Computed values

Compound & Space group & Case & Theory & Theoretical bandgap [eV] \\
\hline
KYO$_{2}$ & P6$_{3}$/mmc & - & QSGW & 7.37 \\
Mg2Cd3S5 & I-4m2 & on the lattice of Mg2Cd3Se5 & BLYP & 1.28 \\